DFT results

Task: estimate the r2SCAN result for Cd2SnGeP4 (110) (space group I-4) (terminated by CdGeP2 over P, from the bulk band edges).
Answer: E_vac − E_CBM 4.4 eV

Task: estimate the HSE06 result for NiCO3 (10-10) (space group R-3c) (terminated by O over NiCO, from the bulk band edges).
Answer: E_vac − E_VBM 8.2 eV

Task: estimate the r²SCAN+rVV10 result for Ba7B4S13 (110) (space group C2/c) (terminated by a half layer of Ba2S2 over S).
Answer: out-of-plane displacement of outer sulfur atoms (positive away from the slab centre) -0.14 Å and out-of-plane displacement of outer barium atoms (positive away from the slab centre) -1.42 Å

Task: estimate the r²SCAN with HSE06 band edges result for Cl_S in TbHo3S6 (space group P21/m) (2e (0.81, 0.25, 0.25)) (remark: 4f levels left out).
Answer: transition level ε(+/0) measured from the VBM 1.86 eV and transition level ε(+/0) measured down from the CBM 0.04 eV

Task: estimate the r2SCAN result for Ti3Ni4Sb4 (101) (space group I-42m) (terminated by a half layer of Sb over Ni).
Answer: γ_surf 1.6 J/m2

Q: What does r²SCAN+rVV10 with HSE06 band edges give for Dy on Ac's site in AcCl3 (space group P63/m) (in the growth that favours it most)?
A: The formation energy E_f of the defect with charge -2 for a Fermi level at the top of the valence band is 13.67 eV.

Q: What does r²SCAN+rVV10 with HSE06 band edges give for Se_Ge in Ba2GeTe2Se2 (space group P21/m) (remark: further charges may be stable)?
A: The transition level ε(2+/0) measured from the VBM is 0.04 eV and the transition level ε(2+/0) measured down from the CBM is 1.51 eV.

Q: What does r²SCAN+rVV10 with HSE06 band edges give for Ta_Cu in Tl3Cu3Ta2S8 (space group C2) (Wyckoff site 4c, atomic coordinates 0.13, 0.25, 0.68)?
A: The emission bandwidth at 300 K for hole capture by a center of charge 0 is 0.27 eV.

Task: estimate the HSE06 result for Al_Ga–Fe_Ga in β-Ga2O3.
Answer: complex binding energy ((Al_Ga-Fe_Ga)⁺ from Al_Ga⁰ + Fe_Ga⁺, isolated defects minus complex) 0.01 eV, complex binding energy ((Al_Ga-Fe_Ga)⁰ from Al_Ga⁰ + Fe_Ga⁰, isolated defects minus complex) 0.02 eV and complex binding energy ((Al_Ga-Fe_Ga)⁻ from Al_Ga⁰ + Fe_Ga⁻, isolated defects minus complex) 0.04 eV

Task: estimate the HSE06 result for Ga_Al–O_i in alpha-Al2O3 (space group R-3c).
Answer: transition level ε(+/0) measured from the VBM 1.34 eV, transition level ε(+/0) measured down from the CBM 6.76 eV, transition level ε(0/2-) measured from the VBM 4.17 eV and transition level ε(0/2-) measured down from the CBM 3.94 eV

Q: What does r²SCAN+rVV10 with HSE06 band edges give for I_i in α-TiNI?
A: The transition level ε(+/0) measured from the VBM is 0.54 eV and the transition level ε(+/0) measured down from the CBM is 0.01 eV.

Task: estimate the HSE06 result for PuBr3 (space group C2/m).
Answer: theoretical single-layer band gap 2.90 eV